vapor-phase ligand metathesis of MoF5 with AlI3 giving MoF4I and AlFI2 by PBE0-D3(BJ)//ωB97X-D3(BJ) (remark: not checked against measurements) -> ΔHr(T = 298 K) -37.4 kJ mol⁻¹
vapor-phase ligand-exchange reaction of Ti(CH3CH(CH3)O)4 with SiH2Cl2 to Ti(CH3CH(CH3)O)3Cl + SiH2ClOCH(CH3)2 by transition-state theory with Eckart tunneling on PW6B95-D3(BJ)//ωB97X-D3(BJ) (remark: not checked against measurements; overstated, as the saddle lies below the reactants) -> log10 rate constant (cm3 molecule-1 s-1, 100 °C, high-P limit) -16.7, log10 rate constant (cm3 molecule-1 s-1, 200 °C, high-P limit) -16.6, log10 rate constant (cm3 molecule-1 s-1, 300 °C, high-P limit) -16.5, log10 rate constant (cm3 molecule-1 s-1, 400 °C, high-P limit) -16.4
amorphous phase of In-Ga-Zn-O with 1:3:6 cation stoichiometry, Ga atom (bonded to 4 O; 3.25 Å from the defect) at an O vacancy holding one H (charge +1; as H on metal; the missing O was bonded to 1 Ga and 3 Zn; nearest metals Ga at 1.8 Å, Zn at 2.0 Å, Zn at 2.3 Å, Zn at 2.8 Å and Ga at 3.4 Å) by LAK on r2SCAN geometries (remark: such values missed their lab check; a learned potential made the glass) -> quadrupole interaction constant C_Q of the ⁷¹Ga nucleus 18.2 MHz
amorphous In-Zn oxide (In:Zn = 1:2), Zn atom (bonded to 3 O; to 4 O without the defect; 2.74 Å from the defect) at interstitial H (charge -1; as a hydroxyl; nearest metals Zn at 2.2 Å, In at 2.5 Å, Zn at 2.5 Å, Zn at 2.6 Å and Zn at 2.7 Å) by r²SCAN (remark: such values missed their lab check; a learned potential made the glass; it may ionize in a larger cell; metals trap two of the electrons, and in HSE06 such forms are almost never as stable as charge +1; includes a lasting rearrangement of the glass) -> QCC C_Q for Zn-67 8.9 MHz, quadrupolar asymmetry parameter ηQ 0.82